* Hf₂Zr₂Al₃C₆ (space group No. 194): r2SCAN net magnetic moment μ 0.00 μ_B/atom
* ZnBe₂Se₃ (space group No. 44): DD-RSH-CAM with spin-orbit coupling computed band gap E_g 3.73 eV
* Be3TeSe2 (space group Imm2), (100) surface: r²SCAN+rVV10 ionization potential (IP) 5.98 eV
* Al2TiO5 (space group C2/c): HSE06 computed band gap E_g 4.23 eV
* ZrTi₄Mo (space group No. 164): r2SCAN density 5.85 g cm⁻³, energy above the lowest-energy combination of other phases 108 meV per atom, atomization energy per atom 4.93 eV atom⁻¹, electronic DOS g(E_F) 1.21 per eV per atom
* (001) HfZrCu surface (space group No. 69): r2SCAN work function φ 4.10 eV
* Cd2Ge2AsP3 (space group Pc): r2SCAN density 4.83 g cm⁻³, energy above the lowest-energy combination of other phases 7 meV per atom, atomization energy per atom 3.02 eV atom⁻¹
* K₂BaTiO₄ (space group No. 62): HSE06+D3 computed band gap E_g 3.78 eV
* Na5Cu3Ti4O12 (space group C2/m): r²SCANh formation energy per atom -2.42 eV atom⁻¹
* RhTa₁₃O₃₄ (space group No. 2): the Bethe-Salpeter equation (on r²SCAN's bands) BSE binding energy of the lowest singlet exciton 1.268 eV, energy of the lowest singlet exciton relative to the lowest triplet 445.2 meV, offset above S_1 of the lowest singlet exciton that is not optically dark 834 meV
* CuAsS₂ (space group No. 62): HSE06 computed band gap E_g 1.16 eV
* Zn₂SbN (space group No. 194): a learned potential, on a structure that the potential relaxed and DFT didn't volume of the MLFF-optimized structure without DFT optimization 15.45 Å³/atom, ΔE_f with both energy and relaxation from an ML potential instead of DFT 0.128 eV atom⁻¹, ML-potential decomposition energy (negative if stable, structure relaxed by the potential and not by DFT) 190 meV per atom
* LiAlGe2Si5As2 (space group P3m1): r2SCAN density 3.33 g cm⁻³, energy above the lowest-energy combination of other phases 50 meV per atom, atomization energy per atom 4.01 eV atom⁻¹, electronic DOS g(E_F) 0.09 per eV per atom
* (NH₄)₂K₁₀NaZn₆RhF₂₈ (space group No. 1): HSE06 computed band gap E_g 4.54 eV
* Rb₃Ba₂WReSiO₁₂ (space group No. 2), gap: HSE06, wavelength: 589, thickness: 500: r2SCAN computed Kane energy E_P of the lowest direct interband transition 0.00 eV
* Sr₃CaHgSi (space group No. 11): r2SCAN density 4.33 g cm⁻³, energy above the lowest-energy combination of other phases 39 meV per atom, atomization energy per atom 2.54 eV atom⁻¹, electronic DOS g(E_F) 0.52 per eV per atom